At the HSE06+D3(BJ) level, monoclinic HfSbTe4 (C2/m) shows a calculated energy band gap of 0.00 eV.
At the r2SCAN meta-GGA level, Sr substituting for La in La2Zn4Ga3Sn (C222) (1 in 6) shows a unit-cell edge length a of 6.182 Å, a unit-cell parameter b of 6.185 Å, a lattice parameter c of 10.72 Å, an average bond length at the dopant site (17 nearest neighbors) of 3.431 Å and a volumetric strain based on volume per atom of 0.467 %.
According to rev-vdW-DF2, antimony substituting for tungsten in trigonal W2C (P-31m) (1 out of 18) has a N(E) within ~0.4 eV of E_F of 0.522 states/eV per atom.
According to r2SCAN meta-GGA, zirconium substituting for titanium (13-fold site) in trigonal Ti9In3O2 (P-3m1) (1 out of 18) has a N(E) within ~0.4 eV of E_F of 0.933 states/eV per atom.